Simulation summary

Calculations on CsCl-type TlBr (space group Pm-3m) with DFT-r2SCAN yield a dimensionless Fröhlich parameter α (electrons) of 2.48, an Eb of the large electron polaron of 34.6 meV, a Fröhlich polaron mass for electrons of 0.362 m_0, a dimensionless Fröhlich parameter α (holes) of 3.40, a hole Fröhlich polaron binding energy E_pol of 48.1 meV and a Fröhlich polaron mass for holes of 0.878 m_0.